First-principles data

Q: What does r2SCAN give for Cu3Au4Zn2 in C2/m?
A: The imaginary part of the interband dielectric function at 3 eV is 7.7 and the imaginary part of the interband dielectric function at 5 eV is 4.8.

Q: What does r2SCAN give for Ti3Cu4Ga2 intermetallic in C2/m?
A: The formation energy per atom is -0.3 eV atom⁻¹.

Q: What does r2SCAN give for LaAuAl intermetallic in P-6m2?
A: The Al 3p PDOS per atom integrated over occupied states is 2.3 and the centroid of the occupied Al 3p PDOS (EF = 0) is -2.02 eV.

Q: What does r²SCAN+rVV10 give for Hg3Nb2(SO4)F10 in Fdd2?
A: The average electron effective mass is 3.90 m₀.